Calculated properties

PBE gives a 2D sheet of ordered WSe1.5S0.5 (biaxially strained in plane by +4.8%) (remark: doubtful) an ionization potential of 5.01 eV.